DFT results

Sc2Si in Pnma
functional: PBEsol, Reuss's bound at 300 K
Reuss lower bound on the bulk modulus at room temperature from GGA-PBEsol: 79.0 GPa

Cr2TeO6 in P42/mnm
functional: PBEsol, Reuss's bound at 300 K
Reuss lower bound on the bulk modulus at room temperature from GGA-PBEsol: 205.3 GPa

Fe7Co in Im-3m
functional: PBEsol, Reuss's bound at 300 K
Reuss lower bound on the bulk modulus at room temperature from GGA-PBEsol: 205.0 GPa

Mg2Si in Fm-3m
functional: PBEsol, Reuss's bound at 300 K
Reuss lower bound on the bulk modulus at room temperature from GGA-PBEsol: 52.9 GPa
observed: bulk modulus = 55 GPa